Calculated properties

With r²SCAN ΔSCF on r²SCAN+rVV10 geometries, we obtain for a surface Si atom (bonded to Cl and 2 Si, and to C of the adsorbate; 1.8 Å below the adsorbate-free surface's top heavy atom) beside reacted butanal (inserted into a surface Si-Si bond) on Si(100)-(2×1), with one Cl on each dimer atom (coverage 0.85 per nm²) (remark: other products may be lower) a Si 2p3/2 core ionization energy (relative to the vacuum level of the surface with no adsorbate, calibrated using one experimental peak) of 105.76 eV, a Si 2p3/2 core-level shift with respect to the substrate line of 0.83 eV, a Si 2p3/2 initial-state shift vs. the substrate line of 0.40 eV and a final-state relaxation term in BE(Si 2p3/2) − BE(substrate Si 2p3/2) of 0.43 eV.